First-principles data

Crystal  Space group  Case  Method  Electron work function [eV]
TaCoCuAl(110)  P4mm  9.9 Å film  TASK  4.18